According to ωB97M-V/SMD//B3LYP-D4, HF₂⁻-induced splitting of SiH₂(GeH₃)-GeH₃ (SiGe model cluster) at its Si–Ge bond under aqueous conditions (4 additional explicit water molecules, 1 M etchant, associative mechanism) (remark: this method missed its lab check; in ωB97M-V/SMD it lies below a neighboring minimum, so is no barrier from that side) has a Gibbs free energy of the fourth transition state (H transfer) relative to the separated reactants at 25 °C of 59.6 kJ mol⁻¹.

At the ωB97M-V/SMD//B3LYP-D4 level, the reaction in which HO₂⁻ in water oxidizes the silicon–silicon bond of the Si model cluster SiF₃-SiH₂SiH₃ (stepwise oxidative pathway, 1 M etchant, 3 added explicit waters) (remark: this method missed its lab check) shows a Gibbs energy of the fourth transition state relative to the separated reactants (2 Si-O bonds form, Si-Si breaks, O-O breaks and H transfer, 25 °C) of -18.9 kJ/mol and a G_rel of the product complex (25 °C, reference: infinitely separated reactants) of -599.0 kJ mol⁻¹.

At the ωB97M-V/C-PCM//B3LYP-D4 level, H₃O⁺-assisted cleavage of the Si–O bond by HF in water for the SiF₃-OSi(OH)₂F cluster model of SiO₂ (3 extra explicit H2O, [preassociated etchant] = 1 M, associative mechanism) (remark: this method missed its lab check) shows a ΔG‡ of TS4 (Si–O bond scission) measured from the separated reactants at 25 °C of 47.3 kJ mol⁻¹ and a G_rel of the product complex (25 °C, reference: infinitely separated reactants) of 42.4 kJ mol⁻¹.

At the LC-ωPBE-D3(BJ)/SMD//B3LYP-D4 level, the aqueous cleavage of the Zr-O bond of ZrF3-OZr(OH)3 (a cluster model of ZrO2) by H3PO4 (3 further explicit waters, etchant at 1 mol/L, a path on which the metal first binds the new group) (remark: this method missed its lab check; includes the metal's uptake of water; the metal may hold too few waters; forms with a further bridge, which can be much lower, were left out) shows a ΔG‡ of TS4 (Zr–O bond scission) measured from the separated reactants at 25 °C of -94.2 kJ mol⁻¹ and a G_rel of the product complex (25 °C, reference: infinitely separated reactants) of -100.8 kJ mol⁻¹.